{"formula": "Ba6CuAg3", "sg": "P21/m", "xc": "r²SCAN", "states at the Fermi level per eV per atom of its element (Ba 5d)": 0.81, "states at the Fermi level per eV per atom of its element (Cu 3d)": 0.040, "states at the Fermi level per eV per atom of its element (Ag 4d)": 0.020}